Simulation summary

Cu1 Ga2 Lu1 (space group Cmcm, orthorhombic) / r²SCAN / ω<sub>p</sub> 4.59 eV / RMS Fermi velocity 6.09 ×10⁵ m/s / ρ·λ 15.6 ×10⁻¹⁶ Ω m² / minimum plasma frequency 4.31 eV / maximum Drude plasma frequency 5.12 eV / ρλ product along the best axis 12.4 ×10⁻¹⁶ Ω m²
Y4N3S (space group R-3m) / r²SCAN / ω<sub>p</sub> 3.57 eV / RMS Fermi velocity 6.75 ×10⁵ m/s / ρ·λ 27.0 ×10⁻¹⁶ Ω m² / minimum plasma frequency 2.08 eV / maximum Drude plasma frequency 4.12 eV / ρλ product along the best axis 20.9 ×10⁻¹⁶ Ω m²
Ca1 Pd7 Te2 (space group I4/mmm, tetragonal) / r²SCAN / ω<sub>p</sub> 4.06 eV / RMS Fermi velocity 4.87 ×10⁵ m/s / ρ·λ 15.5 ×10⁻¹⁶ Ω m² / minimum plasma frequency 4.02 eV / maximum Drude plasma frequency 4.07 eV / ρλ product along the best axis 14.3 ×10⁻¹⁶ Ω m²
Nb7 Pt1 (space group R-3m, rhombohedral) / r²SCAN / ω<sub>p</sub> 5.15 eV / RMS Fermi velocity 5.65 ×10⁵ m/s / ρ·λ 11.2 ×10⁻¹⁶ Ω m² / minimum plasma frequency 5.03 eV / maximum Drude plasma frequency 5.21 eV / ρλ product along the best axis 11.1 ×10⁻¹⁶ Ω m²